Task: estimate the r²SCAN result for an In-on-Sn substitution (site 1 of 3) in CaNb$_6$Sn$_6$ (P6/mmm) (sublattice concentration 1/12).
Answer: substitution energy 0.6 eV

Task: estimate the PBEsol result for a thin (100)-oriented layer of Rb$_2$CdF$_2$Cl$_2$ (thickness ≈ 9 Å, indices referred to the ordered cell, Cu substituted for the outermost Cd).
Answer: mean nearest-neighbour (NN) spacing 2.414 angstrom, thickness excluding van der Waals radii 6.978 angstrom and distance from a substituted site to the nearest host atom in the film 2.132 angstrom

Q: What does LDA give for the (001) face of RbHgBr$_3$ (C2/m) (15.3 Å thin film) (remark: doubtful: it includes the strain energy of another functional's geometry)?
A: The surface energy γ is 0.1 J m-2.

Q: What does MS2 give for MgCd2Se3 (P-3m1) (remark: doubtful: it includes the strain energy of another functional's geometry)?
A: The formation energy from the elements is -0.8 eV atom⁻¹.

Q: What does MACE-MPA-0 (machine-learned potential) give for the (101) face of Co$_2$CuAl$_3$ (P4/mmm) (13.4 Å thin film)?
A: The surface energy γ is 2.2 J m-2.

Q: What does r²SCAN give for Tl2Po (P3) (remark: doubtful: it includes the strain energy of another functional's geometry)?
A: The formation energy from the elements is -0.3 eV atom⁻¹.

Task: estimate the PBEsol result for a neutral Ag interstitial in AgAuS2 (C2/m) (36-atom cell, from the pure elements) (remark: doubtful: it relaxed to a cell whose proportions differ from the given one's by over 8%).
Answer: formation energy E$_f$ 0.4 eV

Q: What does r²SCAN give for Ti$_4$Ru$_5$Al (P4/mmm)?
A: The cell volume per atom is 14 Å³ per atom.

Q: What does r²SCAN give for the (11$\bar{2}$0) face of BaMoF$_6$ (R$\bar{3}$m) (7.5 Å thin film)?
A: The magnetic moment per atom is 0.2 μB/atom.

Q: What does HSE06 give for the (010) surface of In2MnNiO6 (P21/c) (5.3 Å film) (remark: doubtful: the result may have an error that comes from the set-up or the analysis)?
A: The maximum local spin moment is 2.704 μ_B.

Task: estimate the PET-OMat-S (machine-learned potential) result for the (110) face of MnFeAl (P4/nmm) (7.9 Å thin film).
Answer: surface energy γ 2.1 J m-2

Task: estimate the BLYP result for the (110) surface of Au5Ag2 (C2/c) (9.3 Å film) (remark: doubtful: it includes the strain energy of another functional's geometry).
Answer: surface energy γ 0.7 J m-2

Q: What does r2SCAN+SOC give for the (110) face of Zr$_2$NbAu (P4/mmm) (4.8 Å thin film)?
A: The WF is 4.0 eV.

Q: What does MACE-MPA-0 (machine-learned potential) give for CuAgAu2Ga4O8 (C2/m)?
A: The formation energy from the elements is -1.3 eV atom⁻¹.

Q: What does r²SCAN give for the (001) face of NiAu$_2$Zn$_2$ (C2/m) (10.6 Å thin film)?
A: The WF is 4.5 eV.

Q: What does PBEsol give for a neutral Nb vacancy in TaNbAs2 (Imm2) (under -2.4% of biaxial strain in the (001) plane ({001} on the underlying tetragonal axes), 36-atom cell)?
A: The average outward breathing displacement of the defect's nearest neighbours is -0.078 angstrom and the maximum host-atom displacement Δr$_{max}$ is 0.107 angstrom.